YAl3O6 (R3), +2.25% axial strain in the [0001] direction by DFT (PBEsol) => E(ε) − E(0) 4.091 meV atom⁻¹, uniaxial tensile stress (negative in compression) 6.049 GPa
zirconia (ZrO2) (P4_2/nmc), shear strain of +4.5% between the [100] and [001] directions by r2SCAN meta-GGA => E(ε) − E(0) 2.070 meV atom⁻¹, τ 1.253 GPa
monoclinic dicopper tin trisulfide, -0.5% axial strain in the [001] direction by DFT (PBEsol) => E(ε) − E(0) 0.121 meV atom⁻¹, uniaxial tensile stress (negative in compression) -0.398 GPa
MgO (Fm-3m), +3% shear strain between [001] and [110] by rigid-ion Morse (force field) => E(ε) − E(0) 2.814 meV atom⁻¹, τ 3.155 GPa
Fr2CuAgTiS4 (C222), +2% axial strain in the [010] direction by SCAN+rVV10 => E(ε) − E(0) 1.214 meV atom⁻¹, uniaxial tensile stress (negative in compression) 0.825 GPa
SnSiO4 (Cmmm), shear strain of +3% between the [001] and [010] directions by rigid-ion Morse (force field) => E(ε) − E(0) 1.077 meV atom⁻¹, τ 1.244 GPa
GaAl5PAs5 (P3m1), under biaxial strain of +2.4% in the (0001) plane, other dimensions fixed by DFT (PBEsol) => E(ε) − E(0) 14.03 meV atom⁻¹, average in-plane stress (tensile positive) 3.970 GPa
BeTe (F-43m), +2.4% biaxial strain in the (110) plane by r2SCAN meta-GGA => E(ε) − E(0) 10.75 meV atom⁻¹, average in-plane stress (tensile positive) 3.075 GPa
CdHgSTe (Pmm2), -0.8% biaxial strain in the (001) plane by PET-MAD-S 1.6 (machine-learned potential) => E(ε) − E(0) 0.515 meV atom⁻¹, average in-plane stress (tensile positive) -0.343 GPa
Cu2NiSiO4 (P2/m), +0.8% axial strain in the [001] direction by MACE-MPA-0 (machine-learned potential) => E(ε) − E(0) 0.576 meV atom⁻¹, uniaxial tensile stress (negative in compression) 2.214 GPa
tin sesquioxide (Sn2O3) (R-3), under biaxial strain of +2.4% in the (0001) plane, other dimensions fixed by rVV10 => E(ε) − E(0) 11.32 meV atom⁻¹, average in-plane stress (tensile positive) 4.167 GPa
GaAl2N3 (I4/mmm), (001) biaxial strain, ε = +0.8% by PET-OMAD-S (machine-learned potential) => E(ε) − E(0) 1.401 meV atom⁻¹, average in-plane stress (tensile positive) 3.160 GPa
wurtzite gallium nitride (P6_3mc), (11-20) biaxial strain, ε = +2% by GFN1-xTB (tight binding) => E(ε) − E(0) 6.267 meV atom⁻¹, average in-plane stress (tensile positive) 3.767 GPa
Ba2NF (R-3m), +2.4% biaxial strain in the (0001) plane, other dimensions held by r2SCAN meta-GGA => E(ε) − E(0) 10.15 meV atom⁻¹, average in-plane stress (tensile positive) 2.821 GPa
BaAg2SnS2Se2 (C2), +1% biaxial strain in the (001) plane by DFT (PBEsol) => E(ε) − E(0) 0.784 meV atom⁻¹, average in-plane stress (tensile positive) 0.482 GPa
1T-VSe2 (P-3m1), -1.6% biaxial strain in the (0001) plane by DFT-LDA (remark: doubtful) => E(ε) − E(0) 5.457 meV atom⁻¹, average in-plane stress (tensile positive) -2.984 GPa
Hf2SnS4TeSe (Cm), shear strain of +2.25% between the [100] and [010] directions by rVV10 (remark: doubtful) => E(ε) − E(0) 0.402 meV atom⁻¹
zinc-blende ZnTe, +2.4% axial strain in the [001] direction by DFT-LDA => E(ε) − E(0) 2.131 meV atom⁻¹, uniaxial tensile stress (negative in compression) 1.191 GPa
half-Heusler HfPtGe, under biaxial strain of +2.4% in the (111) plane, other dimensions fixed by DFT (PBEsol) => E(ε) − E(0) 22.75 meV atom⁻¹, average in-plane stress (tensile positive) 8.140 GPa
ZrAuAl (P63/mmc), -3% uniaxial strain along [11-20] by PET-OMAD-S (machine-learned potential) => E(ε) − E(0) 8.546 meV atom⁻¹, uniaxial tensile stress (negative in compression) -5.072 GPa
Mg2ZrN2 (P-3m1), -1% axial strain in the [0001] direction by PET-OMat-S (machine-learned potential) => E(ε) − E(0) 0.687 meV atom⁻¹, uniaxial tensile stress (negative in compression) -1.596 GPa
Ga4AlP2As3 (R3m), (0001) biaxial strain, ε = +3% by SevenNet-l3i5 (machine-learned potential) => E(ε) − E(0) 17.29 meV atom⁻¹, average in-plane stress (tensile positive) 3.953 GPa
Pb3Sn2S4Se (R3m), (0001) biaxial strain, ε = -0.8% by DFT (PBEsol) => E(ε) − E(0) 0.818 meV atom⁻¹, average in-plane stress (tensile positive) -0.642 GPa
Y2BiO2 (I4/mmm), (100) biaxial strain, ε = +2.4% by DFT (PBEsol) (remark: doubtful) => E(ε) − E(0) 6.964 meV atom⁻¹